According to harmonic transition-state theory on RPBE//rev-vdW-DF2, the reaction Ru(EtCp)(dmpd)* → Ru(CH3C(CH)CHC(CH2)CH3)(EtCp)* + H* on Ru(0001) precovered with 0.6 dmpd per nm² (1.59 nm² cell, dmpd: 2,4-dimethylpentadienyl) (remark: any barrier to entering the layer is left out; may be too fast, as any rise to the separated fragments isn't counted) has a log₁₀ of the reaction probability per gas-surface collision at 300 °C, without blocking by the layer of -29.0.
According to HSE06 on r2SCAN geometries, an O atom (bonded to 2 In, 1 Ga and 1 Zn; 3.58 Å from the defect) at interstitial H (charge -1; as a hydroxyl; nearest metals Ga at 2.2 Å, In at 2.5 Å, Zn at 2.6 Å, Ga at 2.7 Å and Ga at 2.8 Å) in amorphous InGaZnO4 (cooled at 3 K/ps) (remark: such values missed their lab check; a learned potential made the glass; it may ionize in a larger cell; metals trap two of the electrons, and in HSE06 such forms are almost never as stable as charge +1; includes a lasting rearrangement of the glass) has a ¹⁷O quadrupole coupling constant (C_Q) of 4.65 MHz.
At the PBEsol on rescaled r2SCAN geometries level, a freestanding nanowire (growth direction [110], diameter 0.78 nm) of RuSi (Pm-3m) (16 atoms/cell, cell formula Ru8Si8, 300 K, I ∥ wire axis) (remark: not checked against measurements) shows a Sharvin conductance of 6.19 G₀, a ballistic electrical conductance divided by cross-section area of 1.00 ×10¹⁵ S/m², a ballistic conductance per area normalized to the bulk value of 2.22, a σ/σ_bulk (same constant τ) of 0.864 and a majority-spin ballistic conductance fraction G_maj/(G_maj + G_min) of 44 %.
According to rev-vdW-DF2, a single Rh-for-Al substitution in the surface plane of NiAl(110) with mixed Al/Ni termination has a z(Rh) − z(top atoms of clean surface) of -0.09 angstrom, an off-site displacement of Rh of 0.09 angstrom, a Rh–Ni nearest-neighbour distance of 2.56 angstrom, a Rh–Al nearest-neighbour distance of 2.71 angstrom, an atoms-in-molecules (AIM) charge of rhodium of -0.71 e and a max. host atom displacement of 0.17 angstrom.
At the r2SCAN ΔSCF on r2SCAN+rVV10 geometries level, an F atom (in F4H2NW; bonded to W; accepting 2 H bonds from O; one of 4 alike) of the adsorbed product of the step O-WF5* + NH3 → O-WF4(NH2)* + HF (earlier: WF6 binds at O-H and loses F as HF) on α-cristobalite SiO2(101) with 4.9 single silanols per nm² (coverage 0.61 per nm²) (remark: not checked against measurements; the product may have lower forms) shows a F 1s core-level shift with respect to W-bound F in gaseous WF6 of -2.05 eV, an initial-state contribution to the fluorine 1s chemical shift from fluorine bonded to tungsten in WF6 vapour of -1.25 eV and a final-state component ΔE_final of the F 1s shift from F bonded to W in WF6 gas of -0.80 eV.
At the r2SCAN ΔSCF on r2SCAN+rVV10 geometries level, an N atom (bonded to 2 C and Zr) of intact adsorbed ZrCp(NMe2)3 on bare Si(100), with buckled dimers (p(2×2)) (coverage 0.85 per nm²) (remark: its lab check passed, but had no case like this; partly dissociated, with a bond stretched by over 18%) shows a BE(N 1s) relative to E_vac of the surface prior to adsorption (single-line experimental calibration) of 403.21 eV.
According to r2SCAN-D4//ωB97X-D3(BJ), the gas-phase ion-pair formation e⁻ + CH2NMe2 → CH3N(CH)CH3⁺ + H⁻ + e⁻ (parent molecule: dimethylaminomethyl radical) (remark: not checked against measurements) has a thermochemical threshold E_th(0 K) of 9.74 eV.
According to r2SCAN with HSE06 band edges, Cr on Li's site in ferroelectric LiNbO3 (R3c) (remark: less sure for a partly filled d or f shell; the host's gap is unsure; this method missed its lab check) has an E(3+/2+) - E_VBM of 1.88 eV and an E_CBM - E(3+/2+) of 3.15 eV.
According to rev-vdW-DF2, a vacancy on an outer site of N in free-standing monolayer MoSi2N4 has a preferred charge state when the Fermi level lies at the middle of the band gap of 0.00 e.
At the RPBE//r2SCAN+rVV10 level, the removal of one surface atom as AlF3(g) on originally bare (0001) face of alpha-Al2O3 after uptake of 15.3 HF molecules per square nanometer (A = 1.37 nm² per surface cell) (remark: not checked against measurements; a rebuilt layer, which a real surface needn't reach; an upper bound) shows a lowest removal energy found among the sites, with any ligands supplied by the surface of 2.68 eV.
At the DLPNO-CCSD(T)/CBS//B3LYP-D4 plus ωB97M-V/SMD solvation level, Si-Si bond cleavage in SiH(SiH3)2-SiH3 (a cluster model of silicon) by NH2O⁻ in aqueous solution (3 extra explicit H2O, [etchant] = 1 M, associative pathway) (remark: this method missed its lab check; no saddle was found, so a constrained structure stands in for it) shows a ΔG‡ of TS2 (Si–Si scission, 25 °C) measured from the separated reactants of 63.4 kJ mol⁻¹.
At the PBEsol ΔSCF on HSE06 geometries level, a Si atom (bonded to 3 O at 1.56 to 1.63 Å and 1 N at 1.78 Å; 4.2 Å from the defect's centre; 1.0 Å into the amorphous SiO2 from the interface at the N face (000-1) of GaN) at interstitial H (charge -1; 3.7 Å into the amorphous SiO2 from the interface at the N face (000-1) of GaN) in a stack of SiO2/GaN structure with polar interfaces (remark: atoms' shifts narrowly missed their lab check; one small model of the interface; the frozen core made Si's shifts 12% too large in test molecules) shows a Si 2p chemical shift from the average binding energy in the bulk-like region of the amorphous SiO2 in the absence of the defect of -1.24 eV, a Si 2p binding energy shift due to initial-state effects, relative to the line averaged over the interior of the amorphous SiO2 before the defect is introduced of -0.69 eV and a screening contribution to the Si 2p binding-energy shift with respect to the average inside the a-SiO2 without the defect of -0.55 eV.
According to PBE0-D3(BJ) on r2SCAN+rVV10 geometries, one Ar atom in hydrogenated amorphous silicon carbide (a-SiC:H, 42 at.% H, Si40C44H60 cell) (bottleneck geometry for a single cell: centre to nearest atom of the empty glass 1.51 Å, shortest guest–glass separation Ar···H 2.16 Å) (remark: not checked against measurements; the glass is a bond-switching model) has an activation energy of permeability (peak of the lowest-barrier path across the glass, gas-phase reference) of 1.10 eV and a migration barrier from the lowest-energy site to the highest saddle point on the most favorable path through the glass of 1.21 eV.
At the rev-vdW-DF2 level, an ordered monolayer of the thiol C12H26S (R-SH → RS* + ½ H2, R = dodecyl) on unmodified copper (111) (surface density 5.21 molecules per nm², 2 in each cell) (remark: without the metal adatoms that real thiolates bind) shows a tail gauche bond count of 0 per cell, an average number of bonds anchoring the adsorbate to the surface of 3 per molecule and an average distance from the adsorbate's S to the surface Cu atoms it is bonded to of 2.40 angstrom.
At the DD-PBE0 level, N on O's site in amorphous In-Ga-Zn oxide (In:Ga:Zn = 2:1:2) (at an O site originally bonded to Zn at 2.03 Å, Zn at 2.08 Å, In at 2.11 Å, In at 2.25 Å) (remark: a learned potential made the glass; not checked against measurements, and a related check on crystals missed; a single hole may be bound too weakly; one site in one model) shows an effective correlation energy U_eff of -0.04 eV.
According to rev-vdW-DF2 on r2SCAN+rVV10 geometries, the reaction Ti-O + H2 → Ti-H + H-O of one molecule with one Ti-O bond in TiO2 glass (one site chosen for a low-lying TS, d(Ti–O) = 1.83 Å, ∠Ti–O–Ti = 146°, 6 O on the attacked Ti, 2 Ti on the leaving O) (remark: not checked against measurements; a learned potential made the glass; the search is unsure in glasses with a metal) has an energy of the molecular precursor state relative to the gas-phase molecule plus the empty glass of 0.38 eV.